Simulation summary

## Hf₂SnPtS₈ (P2/m)
PBE+D3(BJ) results
remark: doubtful
average electron effective mass: 0.50 m_0

## Sn₂GeAs₄ (P2₁/m)
DFT (r2SCAN) results
ρ: 4.711 g cm⁻³
average nearest-neighbor distance ⟨d_NN⟩: 2.539 Å
length of lattice vector a: 10.77 Å
unit-cell parameter b: 4.185 Å
lattice constant c: 10.86 Å
cell angle beta (conventional cell): 118.5 degrees